Calculated properties

r²SCAN+rVV10 run on α-cristobalite SiO2(101) with 4.9 single silanols per nm², band of the Si-O stretch of OH bonded to Hf and Si (mixed with the motion of the slab's own bonds; one mode per cell) at the reacting site after the step B-O-H* + HfCl4 → B-O-HfCl3* + HCl (earlier: BCl3 binds at O-H and loses Cl as HCl, then H2O replaces the grafted group's Cl with OH, releasing HCl (twice)), 1.6 nm² cell (remark: not checked against measurements; the product may have lower forms) finished: I_IR per cell (E ⊥ surface) = 82 km/mol